crystal & space group & case & method & result & experiment \\
\hline
BaRu$_2$GeP & I4mm & - & PET-OMAD-S (machine-learned potential) & Voigt–Reuss–Hill shear modulus 49.91 GPa; Young's modulus E in the Hill approximation 122.5 GPa; single-crystal elastic constant C11 172.4 GPa; single-crystal elastic constant C12 69.03 GPa; single-crystal elastic constant C13 48.83 GPa; single-crystal elastic constant C33 72.15 GPa & - \\
PbGeSi$_4$N$_8$ & I$\bar{4}$ & - & r2SCANh & theoretical lowest direct bandgap 3.402 eV & - \\
CuCl$_2$ & - & 2D form, +2.4% uniaxial strain in its plane, at right angles to a shortest lattice vector & DFT (PBEsol) & largest local magnetic moment (spin contribution) 0.462 Bohr magnetons; strain energy per atom 0.375 meV atom⁻¹; uniaxial stress (tension positive) 0.215 N/m & - \\
ZnS & Cmcm & - & r2SCAN+rVV10 & hole conductivity effective mass (directional harmonic mean) 0.424 m₀ & ZnS (phase not stated): hole mass = 0.58 m_e (300 K, zincblende and wurtzite not distinguished) \\
ScAgNiGa & P-6m2 & - & HSE06 hybrid DFT & theoretical E$_{gap}$ 0.0 eV & - \\
BeZnHgSe$_3$ & Cm & - & MACE-MPA-0 (machine-learned potential) & B$_0$ 59 GPa & - \\
BaMgO$_2$ & P4/nmm & - & DFT (PBEsol) & ΔH$_f$ -2.7 eV per atom & - \\
Li$_2$PbGeS$_3$Se & Cm & - & DFT (PBEsol) & volume per atom 21 A^3/atom & - \\